the gas-phase ion-pair formation e⁻ + GaMe2(vinyl) → GaMe2⁺ + C2H3⁻ + e⁻ was studied in B2GP-PLYP-D3(BJ)//ωB97X-D3(BJ) (remark: not checked against measurements), where its thermochemical onset at 0 K equals 8.90 eV.